IrNiSi (space group P4/nmm), (100) surface, 12.2 Å film | DFT-r2SCAN | mean nearest-neighbour (NN) spacing 2.325 Å | distance between the top and bottom atomic planes of the slab 10.60 Å | separation of the closest pair of atoms 2.294 Å
rhombohedral CaScSe2 (space group R-3m, No. 166), (11-20) surface plane, film 5.9 angstroms in thickness | DFT-r2SCAN | WF 2.6 eV
tetragonal MnCu3Al4 (space group P4/mmm, No. 123) | DFT-PBEsol | mean atomic volume 13 A^3/atom
hexagonal BaPd2Ge (space group P63/mmc, No. 194), (11-20) surface plane, film 6.6 angstroms in thickness | DFT-PBEsol | E_surf 0.9 J/m2
tetragonal HfMn4As2 (space group P42/mnm, No. 136) | mBEEF (remark: doubtful) | net magnetic moment μ 0.9 μ_B/atom
hexagonal Na3Sr3Sb2Bi (space group P-62m, No. 189), (10-10) surface plane, film 21.3 angstroms in thickness | HSEsol+SOC | IP 2.9 eV
orthorhombic CaLaPdCu (space group Amm2, No. 38), Ba_La, 1 out of 6 | DFT-r2SCAN | length of lattice vector a 4.422 Å | lattice constant b 4.085 Å | cell length c 11.05 Å | mean distance between the dopant and its 7 nearest neighbours 3.224 Å | change in average atomic volume 1.807 %
Ca2MgZn3 (space group R-3m), Ga substituting for Zn, 1 in 12 | HSE12s | near-Fermi-level density of states (DOS, window half-width ≈ 0.4 eV) 0.491 states/eV per atom